the reaction SiBr3Cl* → SiBr2Cl* + Br* on Si-terminated TiSi(210) (axes b < c < a)
functional: RPBE//rev-vdW-DF2
remark: the saddle is mainly another motion than the bond's breaking
apparent activation barrier, referenced to the gas-phase reactant: 0.46 eV

ClF3/a-InGaZnO4, clean amorphous surface, intact molecule, surface coverage 0.86 nm^-2
functional: HSE06-D3//r2SCAN+rVV10
remark: not checked against measurements; partly dissociated, with a bond stretched by over 18%; one small patch, and a learned potential made the glass; at best metastable, as a reacted form is lower in r2SCAN+rVV10
energy of adsorption, negative when adsorption is favorable: -0.96 eV

clean (0001) facet of Ru, reaction [C6H17N2Si]* + Ru(C6H6)(chd) → [C6H17N2Si]Ru(C6H6)* + chd (Ru(C6H6)(chd) = (benzene)(1,3-cyclohexadiene)ruthenium) at a full inhibitor layer of bis(dimethylamino)dimethylsilane (bound by SiMe2(NMe2)2 → SiC6H17N2* + ½ H2; 1.9 per nm²), supercell area of 1.57 nm²
functional: optB88-vdW//r2SCAN+rVV10
remark: not checked against measurements
ΔE_rxn (separated reactants → separated products): 2.15 eV

the third transition state in the aqueous cleavage of the Si-Ge bond of SiH2(OH)-GeH3 (a cluster model of SiGe) by F⁻, 3 further explicit waters, etchant at 1 mol/L, associative path; at this point: H transfer
functional: ωB97M-V/SMD//B3LYP-D4
IAO partial charge of the central Si: 1.43 e
IAO charge on the leaving Ge: -0.13 e

titanium–ligand bond scission Ti(CH3C(CH3)O)* → Ti* + CH3C(CH3)O* on N/Ti-terminated TiN(100)
functional: RPBE//rev-vdW-DF2
remark: this method puts whole depositions too far uphill
ΔrE for separately adsorbed species: 1.83 eV

rock-salt MgO, Pd(Mg)
functional: r2SCAN meta-GGA
Bader charge on Pd for defect charge state q = +2: 1.40 e
Bader charge on Pd for defect charge state q = +1: 1.16 e
Bader charge on Pd for defect charge state q = 0: 0.88 e
Bader charge on Pd for defect charge state q = -1: 0.39 e
Bader charge on Pd for defect charge state q = -2: -0.23 e

non-crystalline In-Ga oxide of metal composition In:Ga = 1:2, In atom (bonded to 5 O at 2.09 to 2.21 Å), melt-quench model no. 2, without defects
functional: LAK on r2SCAN geometries
remark: such values missed their lab check, which had only other elements; a learned potential made the glass
C_Q (e²qQ/h) of ¹¹⁵In: 120 MHz

amorphous In-Ga-Zn oxide (In:Ga:Zn = 5:1:6), O atom (bonded to 1 Ga and 3 Zn; to 1 Ga and 2 Zn without the defect; 3.70 Å from the defect) at an O vacancy (charge +2; the missing O was bonded to 1 In and 3 Zn; nearest metals Zn at 1.8 Å, Zn at 2.4 Å, Zn at 2.5 Å, Zn at 2.9 Å and In at 3.2 Å)
functional: LAK on r2SCAN geometries
remark: such values missed their lab check; a learned potential made the glass
electric quadrupole coupling constant C_Q of the O-17 nucleus: -3.55 MHz